First-principles data

r²SCAN+rVV10 run on Np3HgTl3S8 in P-1, no. 2 finished: μ0M = 0.28 T
r²SCAN+rVV10 run on Cs2Sc2PaTe6 in C2/m finished: μ0M = 0.027 T
DFT (r2SCAN) run on RhHg2F8 in P-1, no. 2 finished: μ0M = 0.076 T
DFT (r2SCAN) run on InNi4Mg3 in P4/mmm, no. 123 finished: μ0M = 0.12 T, spin polarization P at the Fermi energy = -20 %
DFT (r2SCAN) run on Al2AuIr2NiTi2 in P-4m2, no. 115 finished: μ0M = 0.10 T, spin polarization P at the Fermi energy = 37 %
DFT (r2SCAN) run on CuEu in Pm-3m, no. 221 finished: μ0M = 1.83 T, spin polarization P at the Fermi energy = 41 %
DFT (r2SCAN) run on Ce3CdAlS7 in P63 finished: μ0M = 0.13 T
DFT (r2SCAN) run on Co23Zr6 in Fm-3m, no. 225 finished: μ0M = 1.02 T, spin polarization P at the Fermi energy = -23 %
DFT (r2SCAN) run on Au2Pd9Co in P4/mmm, no. 123 finished: μ0M = 0.29 T, spin polarization P at the Fermi energy = -40 %
r²SCAN+rVV10 run on Np3CeRb3S8 in R-3m, no. 166 finished: μ0M = 0.31 T, spin polarization P at the Fermi energy = 100 %
r²SCAN+U+rVV10 run on SnMn5Br12 in C2/m, no. 12 finished: μ0M = 0.12 T
DFT (r2SCAN) run on CuNi2Fe2 in C2/m, no. 12 finished: μ0M = 1.48 T, spin polarization P at the Fermi energy = -53 %
DFT (r2SCAN) run on CaBa2SbO6 in R-3, no. 148 finished: μ0M = 0.076 T, spin polarization P at the Fermi energy = -100 %
r²SCAN+U run on PuZnRbF6 in Imma, no. 74 finished: μ0M = 0.40 T
DFT (r2SCAN) run on AlGd2 in Pnma, no. 62 finished: μ0M = 2.19 T, spin polarization P at the Fermi energy = 32 %
r²SCAN+U run on TiCrLi2O4 in Pnma, no. 62 finished: μ0M = 0.32 T
DFT (r2SCAN) run on BaSr3Zn3 in R-3m finished: μ0M = 0.016 T, spin polarization P at the Fermi energy = 10 %
DFT (r2SCAN) run on PdSc6Ge2 in P-62m, no. 189 finished: μ0M = 0.19 T, spin polarization P at the Fermi energy = 78 %
DFT (r2SCAN) run on Sr2EuSbO6 in R-3 finished: μ0M = 0.48 T
DFT (r2SCAN) run on YCeS2F2 in P4mm, no. 99 finished: μ0M = 0.11 T
r²SCAN+rVV10 run on TiNp3K4S8 in R-3m, no. 166 finished: μ0M = 0.37 T, spin polarization P at the Fermi energy = 100 %
r²SCAN+U run on CaMnTiP3O12 in Cc, no. 9 finished: μ0M = 0.20 T
DFT (r2SCAN) run on ScZrCoIr in F-43m finished: μ0M = 0.18 T, spin polarization P at the Fermi energy = 73 %
DFT (r2SCAN) run on Na3Ce2PaS6 in C2/m finished: μ0M = 0.16 T, spin polarization P at the Fermi energy = 96 %
DFT (r2SCAN) run on La5Rh2Bi in I4/mcm finished: μ0M = 0.031 T, spin polarization P at the Fermi energy = -20 %
DFT (r2SCAN) run on Co2Zr3 in C2/m, no. 12 finished: μ0M = 0.060 T, spin polarization P at the Fermi energy = 11 %
DFT (r2SCAN) run on KMnTc2O8 in P-3m1 finished: μ0M = 0.23 T, spin polarization P at the Fermi energy = -100 %
DFT (r2SCAN) run on spinel MgTi2S4 in Fd-3m finished: μ0M = 0.17 T, spin polarization P at the Fermi energy = 100 %
DFT (r2SCAN) run on Pt5Co4 in I4/mmm, no. 139 finished: μ0M = 0.96 T, spin polarization P at the Fermi energy = -47 %
DFT (r2SCAN) run on Fe5Sb2 in Ibam, no. 72 finished: μ0M = 1.48 T, spin polarization P at the Fermi energy = -33 %
DFT (r2SCAN) run on Ni8Fe2Nb in C2/m, no. 12 finished: μ0M = 0.89 T, spin polarization P at the Fermi energy = -40 %
r²SCAN+U run on NpAg2BaBr8 in P-1, no. 2 finished: μ0M = 0.083 T